DFT results

hexagonal ReTiGe [P-62m], under uniaxial strain of +2% in the [11-20] direction; r²SCAN; E_strained − E_unstrained 4.914 meV/atom; uniaxial tensile stress (negative in compression) 5.254 GPa
trigonal ordered Hf0.25Zr0.25Ti0.5Mo2 [P3m1]; PET-OMat-S (machine-learned potential); C44 48.35 GPa
SnGeSiSe6 [P2]; HSE06@PBE; calculated smallest direct gap 1.056 eV
tetragonal AlAgPtIr [P4mm]; WC (remark: doubtful: it includes the strain energy of another functional's geometry); formation enthalpy -0.21 eV per atom
orthorhombic Pb2AlPd3Cl2 [Imm2]; r²SCAN+rVV10 (remark: doubtful: the k-mesh, or the interpolation on it, may be too coarse); D(E) averaged from about 0.2 eV below to about 0.2 eV above E_F 0.323 states/eV per atom
rhombohedral InScO3 [R-3], biaxial ε_∥ = +0.5%, (0001) plane; PBEsol (remark: without LO-TO splitting); highest phonon wavenumber at q = 0 (without LO–TO splitting) 597 1/cm
monoclinic ordered In0.125Ga0.125Al0.75N [Pm], under uniaxial strain of -2.4% in the [010] direction; PBEsol; cell parameter a 5.539 Å; lattice constant b 3.089 Å; c-axis length 10.29 Å; ρ_calc 4.322 g cm⁻³; ⟨d_NN⟩ 1.899 Å; smallest first-neighbour distance of nitrogen 1.833 Å
rhombohedral ordered Mg0.5Cd0.5Se [R-3m], with the lattice vectors of MgZnSe2; PBEsol; C33 153.8 GPa; C44 58.11 GPa